DFT results

Formula, Space group, Case, Functional, Result
D022 Pd3In, -, at p = 5 GPa, DFT-PBEsol, density of electronic states g(E) within roughly 0.2 eV on either side of the Fermi level 0.424 states/eV per atom; ⟨v_F⟩ 6.186 10⁵ m/s
PtPdSe4, C2/m, "biaxially strained by +1.5% in the (100) plane, cell otherwise fixed", rVV10, density of electronic states g(E) within roughly 0.2 eV on either side of the Fermi level 0.373 states/eV per atom; E_strain 5.635 meV atom⁻¹; mean in-plane stress σ_∥ (positive = tensile) 2.752 GPa
2H-TaSe2, -, under uniaxial strain of +0.8% in the [1-100] direction, DFT (LDA), density of electronic states g(E) within roughly 0.2 eV on either side of the Fermi level 0.842 states/eV per atom
D019 YMg3, P63/mmc, -, hybrid DFT (HSE06), density of electronic states g(E) within roughly 0.2 eV on either side of the Fermi level 0.637 states/eV per atom
MgAg2Al2, C2/m, -, TASK, density of electronic states g(E) within roughly 0.2 eV on either side of the Fermi level 0.247 states/eV per atom
Mg2ZrCu4Ge, P4/mmm, -, hybrid DFT (HSE06), density of electronic states g(E) within roughly 0.2 eV on either side of the Fermi level 0.301 states/eV per atom
WMoRuPt, Pmmm, -, hybrid DFT (HSE06), density of electronic states g(E) within roughly 0.2 eV on either side of the Fermi level 0.391 states/eV per atom; ⟨v_F⟩ 8.000 10⁵ m/s
Y2Mn2FeCoGe4, C222, -, r2SCAN+rVV10, density of electronic states g(E) within roughly 0.2 eV on either side of the Fermi level 0.485 states/eV per atom; spin polarization near the Fermi level -17.60 %; maximum site-projected spin moment 3.525 μB
Ca2Cu3Sb, R-3m, at the lattice parameters of Ca2Pd3Sb, PBEsol+SOC, density of electronic states g(E) within roughly 0.2 eV on either side of the Fermi level 0.517 states/eV per atom
Nb2Fe, I4/mcm, -, r2SCAN+SOC, density of electronic states g(E) within roughly 0.2 eV on either side of the Fermi level 0.958 states/eV per atom
CsCl-type RuSi, Pm-3m, -1.2% uniaxial strain along [111], TASK, density of electronic states g(E) within roughly 0.2 eV on either side of the Fermi level 0.079 states/eV per atom
Nb7Pt, I4/mmm, at the lattice parameters of V7Pt, MS1, density of electronic states g(E) within roughly 0.2 eV on either side of the Fermi level 0.616 states/eV per atom